Computed values

Q: What does r2SCAN+rVV10 give for the etch step (*Si)2(*SiF)SiF + HCl(g) → (*Si)2SiClF + *SiHF (HCl breaking the Si-Si dimer bond) on F-terminated Si(100)-(2×1) (one F per dimer atom) (lateral cell size: 1.18 nm²) (remark: this method missed its lab check on barriers)?
A: The activation energy from the adsorbed state is 1.33 eV, the E(TS) − E(separated reactants) is 1.10 eV, the backward activation energy E_a,b is 2.34 eV and the effective barrier (largest energy rise from an earlier to a later state along the pathway) is 1.33 eV.

Q: What does optB88-vdW//r2SCAN+rVV10 give for the reaction O-H* + BuCHCH2 → O-(BuCHCH2·H)* (BuCHCH2 = 1-hexene) on OH-terminated amorphous SiO2 (4.1 OH nm⁻²) (1.45 nm² periodic slab model) (remark: r2SCAN+rVV10 missed its lab check on barriers; a higher saddle may lie on the way; an unconfirmed saddle; one patch of a glass that a learned potential made; the slab has a lower form)?
A: The activation barrier from the adsorbed state is 1.48 eV and the apparent barrier (transition state vs. separated reactants) is 0.51 eV.

Task: estimate the r2SCAN+rVV10 result for the reaction H* + H* → H2(g) (recombinative desorption; both atoms leave one Ge atom) with both atoms from the first of two neighbouring top atoms that aren't dimerised (GeH-H and GeH-H) on H-covered Si(001)-2×1, with its top two layers of Ge (2.36 nm² simulation cell) (remark: this method missed its lab check on barriers).
Answer: activation energy barrier (E_a) 1.67 eV and reverse reaction barrier relative to the adsorbed product state 0.60 eV

Task: estimate the rev-vdW-DF2//r2SCAN+rVV10 result for the reaction N-H* + RuO4 → N-RuO3(OH)* on amorphous Si3N4 functionalized with fluorine at 4.3 atoms/nm² and NH at 4.3 groups/nm² (1.16 nm² periodic slab model) (remark: r2SCAN+rVV10 missed its lab check on barriers; a lower path may exist; its edge-sharing tetrahedra may be unusually reactive; one patch of a glass that a learned potential made; the slab has a lower form).
Answer: activation barrier from the adsorbed state 1.75 eV and apparent barrier (transition state vs. separated reactants) 1.29 eV